Calculated properties

Within r2SCAN, heavily Y-doped ZnO (P6₃mc) at a doping level of 5.9×10²⁰ cm⁻³ (1.39% of Zn replaced) (neutral dopants in a periodic supercell, lattice constants fixed at the undoped r2SCAN values, 3m site symmetry) (remark: not checked against measurements) is found to have an average first-shell distance around yttrium of 2.135 Å, a length of the shortest bond to yttrium of 2.128 Å, a largest first-shell Y–neighbor separation of 2.155 Å, a magnitude of the Y off-centring from the lattice site of 0.11 Å and a mean undoped-host bond length at the substitution site of 1.973 Å.